With hybrid DFT (HSE06), we obtain for a neutral Mn-on-Ni antisite in MnNiF4 [Cmmm] (24-atom cell) (remark: doubtful) a calculated widest band gap in the vicinity of the Fermi level of 4.281 eV.
Calculations on the (11-20) surface plane of AgAlAu [R3m, rhombohedral] (5.9 Å film) with r2SCAN+rVV10 yield a DOS near EF (about ±0.2 eV) of 0.272 states/eV per atom.
Calculations on an As_Ge center (site 4 of 6) in Ge6Si [C2/m, monoclinic] (1 in 36) with DFT (r2SCAN) yield an energy of substitution of 0.66 eV.
With rev-vdW-DF2, we obtain for HZO (HfZrO4) [I41/a, tetragonal] a calculated energy gap of 4.37 eV.
Calculations on CGe2Si2Sn [Imm2, orthorhombic] with MACE-MPA-0 (machine-learned potential) (remark: doubtful: it relaxed to a cell whose proportions differ from the given one's by over 8%) yield an incompressibility of 79 GPa.
With DFT-PBE, we obtain for a V_O[0] center (next to 2 Ti) in NbO6Sr2Ti [P4/mmm, tetragonal] (30-atom cell, from the pure elements) (remark: doubtful: it includes the strain energy of another functional's geometry) an energy of formation of 5.93 eV.
Calculations on a neutral N vacancy (5-fold site) in Ta4N5 [I4/m] (36-atom cell, Ta-rich) with PET-MAD-S 1.6 (machine-learned potential) yield an energy of formation of 0.12 eV.
Calculations on an atomically thin sheet of Mo3S4Se2 [Cm, monoclinic] (1 layer) with HSE06@PBE yield a CBM depth below vacuum of 3.54 eV.
With DFT-PBEsol, we obtain for the (11-20) surface plane of Co2Cu [P-3m1, trigonal] (4.9 Å film) a DOS near EF (about ±0.2 eV) of 0.941 states/eV per atom, a spin polarization P close to the Fermi level of -62.55 % and a largest single-site spin moment (m_max) of 1.805 μ_B.
Calculations on the (11-20) surface of ZnSiN2 [R3m] (4.6 Å film) with HSE06@PBE yield a calculated min. direct gap of 2.650 eV.
With PBE+D3, we obtain for the (11-20) surface plane of CdTe3Zn2 [P3m1, trigonal] (8.7 Å film) (remark: doubtful: it includes the strain energy of another functional's geometry) a surface energy γ of 0.36 J/m2.
With DFT-PBEsol, we obtain for L11 CuNi [R-3m, rhombohedral] (remark: doubtful) a DOS near EF (about ±0.2 eV) of 0.860 states/eV per atom.
With MACE-MPA-0 (machine-learned potential), we obtain for Al3AsInSb3 [R3m, rhombohedral] an incompressibility of 51 GPa.
With DFT-PBE, we obtain for a C_N center (next to 4 Nb and 2 Ti) in N2NbTi [Pmm2, orthorhombic] (6.25% C) a DOS near EF (about ±0.4 eV) of 0.605 states/eV per atom.
With DFT (LDA), we obtain for CuFeI4 [P2/m, monoclinic] (remark: doubtful: it includes the strain energy of another functional's geometry) an E_f of -0.38 eV per atom.
Calculations on GeHfSi [F222, orthorhombic] with DFT (r2SCAN) yield a DOS near EF (about ±0.4 eV) of 0.289 states/eV per atom.